formula	system	functional	remark	result
amorphous HfO2 with 6.7 F per nm²	reaction [C4H9S]* + Ru(tmm)(CO)3 → [C4H9S]Ru(tmm)(CO)2* + CO (Ru(tmm)(CO)3 = tricarbonyl(trimethylenemethane)ruthenium) at a full inhibitor layer of butanethiol (bound by BuSH + F* → C4H9S* + HF; 4.2 per nm²), less one molecule per cell,, 1.19 nm² cell	r²SCAN+rVV10	an unconfirmed saddle; one patch of a glass that a learned potential made; the slab has a lower form	QTAIM charge of the reacting S atom at the transition state -0.64 e; QTAIM charge of the reacting Ru atom at the transition state 0.84 e; QTAIM charge of the reacting C atom at the transition state 1.13 e
bare Cu(111)	reaction [C4H3S]* + Ru(tmm)(CO)3 → [C4H3S]Ru(tmm)(CO)2* + CO (Ru(tmm)(CO)3 = tricarbonyl(trimethylenemethane)ruthenium) at a full inhibitor layer of thiophene (bound by thiophene → C4H3S* + ½ H2; 4.7 per nm²), less one molecule per cell,, 1.48 nm² cell	r²SCAN+rVV10	an unconfirmed saddle	QTAIM charge of the reacting S atom at the transition state 0.15 e; QTAIM charge of the reacting Ru atom at the transition state 0.83 e; QTAIM charge of the reacting C atom at the transition state 1.12 e
Mo(110)-(2×1)-O (0.5 ML, threefold hollow sites)	reaction [C4H9S]* + MoCl5 → Cl* + [C4H9S]MoCl4 at a full inhibitor layer of butanethiol (bound by BuSH → C4H9S* + ½ H2; 5.0 per nm²), surface cell area 1.82 nm²	r²SCAN+rVV10	an unconfirmed saddle	QTAIM charge of the reacting S atom at the transition state -0.47 e; QTAIM charge of the reacting Cl atom at the transition state -0.54 e
bare TiN(100)	reaction [C2H5S]* + Mo(CO)6 → [C2H5S]Mo(CO)5* + CO at a full inhibitor layer of ethanethiol (bound by EtSH → C2H5S* + ½ H2; 5.0 per nm²), 1.78 nm² cell	r²SCAN+rVV10	an unconfirmed saddle; other bonds change too	QTAIM charge of the reacting S atom at the transition state -0.49 e; QTAIM charge of the reacting Mo atom at the transition state 1.48 e; QTAIM charge of the reacting C atom at the transition state 1.11 e
distorted bare cubic TaN(100) surface	reaction BuSH → SBu* + H* (by S-H scission, on the surface's metal atoms; BuSH = butanethiol), surface cell area 1.54 nm²	r²SCAN+rVV10	a structure isn't fully relaxed; the ideal slab's distortion is peculiar to this cell	QTAIM charge of the reacting S atom at the transition state -0.28 e; QTAIM charge of the reacting H atom at the transition state -0.10 e
amorphous Si3N4 with 4.3 NH2 and 4.3 NH per 100 Å² of surface	reaction [C2H4S2]H* + Ru(EtCp)2 → [C2H4S2]Ru(EtCp)* + EtCpH (Ru(EtCp)2 = bis(ethylcyclopentadienyl)ruthenium) at a full inhibitor layer of 1,2-ethanedithiol (bound by ethanedithiol + NH2* → C2H5S2* + NH3; 3.4 per nm²), less one molecule per cell,, surface cell area 1.16 nm²	r²SCAN+rVV10	one patch of a glass that a learned potential made; the reference layer relaxed to a lower form; the slab has a lower form	QTAIM charge of the reacting S atom at the transition state -0.28 e; QTAIM charge of the reacting H atom at the transition state 0.19 e; QTAIM charge of the reacting Ru atom at the transition state 0.68 e; QTAIM charge of the reacting C atom at the transition state -0.15 e
native-oxide model for ruthenium consisting of a disordered RuO2 layer on Ru(0001) with 3.8 OH per square nanometre	reaction C4H9S* + H2 → BuSH + H* at a full inhibitor layer of butanethiol (bound by BuSH + OH* → C4H9S* + H2O; 3.8 per nm²), surface cell area 1.57 nm²	r²SCAN+rVV10	a structure isn't fully relaxed; its electronic state is in doubt; one patch of a glass that a learned potential made	QTAIM charge of the reacting S atom at the transition state -0.17 e